First-principles data

* GdSiO3 (P21/c): HSE06 computed band gap 5.09 eV
* Na4GaVN4 (P21212): HSE06 computed least direct gap 2.93 eV
* HgGa₂O₄ (C2/m, monoclinic): r2SCAN density 8.00 g/cm³, energy above competing phases 7 meV/atom, cohesive energy 4.06 eV/atom
* Li₂MgGeSe₄ (P2₁, monoclinic): HSE06 computed least direct gap 3.12 eV, computed band gap with spin-orbit coupling 2.82 eV
* In₃BiTe(101̄) surface (P2₁/m, monoclinic): RPBE (remark: relaxed again to a c axis 8% longer than its try's) adsorption energy of O by RPBE 0.86 eV, adsorption energy of CO by RPBE -0.01 eV, adsorption energy of O less that of CO by RPBE 0.87 eV
* Ba₈Hf₃Ta₄O₂₄ (Cmmm, orthorhombic): r2SCAN net magnetic moment 0.00 μB per atom
* LaSiBO₅ (P3₁, trigonal): a fit to the RPA's screening (on r²SCAN's bands) inverse range of the screening 1.44 Å⁻¹
* LuZrCo2Si2 (P21/m), (101) surface, no spin: PBEsol surface energy 1.75 J/m²
* hexagonal perovskite BaNiO₃: r2SCAN density 6.14 g/cm³, cohesive energy 5.00 eV/atom
* Hf6Ge5 (Ibam): r2SCAN bulk modulus 137 GPa
* Gd2O3 (R-3m): r2SCAN bulk modulus 132 GPa [observed: Gd2O3 (cubic C-type, Ia-3): bulk modulus = 118 GPa (Birch-Murnaghan fit with free pressure derivative 13.9, uncertainty 21 GPa, high-pressure XRD)]
* Rb₃TlCu₂Nb₂O₂Te₆ (P2₁, monoclinic): HSEsol net magnetic moment 0.00 μB per atom
* Na₂LiBa₄AgTe₄F₄ (P222, orthorhombic): r²SCAN+rVV10 volume 25.7 Å³ per atom
* Gd16MnSi7O40 (P1): r2SCAN shear modulus 55 GPa, Young's modulus 145 GPa
* CaRhSn (Pnma): r2SCAN net magnetic moment 0.00 μB per atom
* Co₃NiRh₄Ga₈ (Pm3̄m, cubic): r2SCAN computed band gap 0.00 eV